Calculations on nickel on the aluminum sublattice at a threading edge dislocation with b = 1/3⟨11-20⟩ in aluminium nitride (P63mc) (Burgers vector 1/3⟨11-20⟩, line along [0001], glide plane (1-100), core structure: 4 ring, one defect per 10.0 Å of line) with r2SCAN meta-GGA (remark: this method missed its lab check in Si; the clean core has a lower form, which was corrected for; the core shifts or is rebuilt, so it depends on the defects' spacing) yield a defect–dislocation interaction energy, attraction counted as positive, Fermi energy 0.56 eV above the valence band edge of 1.43 eV and a defect–dislocation interaction energy, attraction counted as positive, Fermi energy 3.09 eV above the valence band edge of 1.61 eV.